Calculated properties

1. Na3WN3 (#9), (010) plane strained biaxially by +1.5%: PBE E_strain 1.713 meV per atom, average in-plane stress (σ_xx + σ_yy)/2 (tensile > 0) 1.157 GPa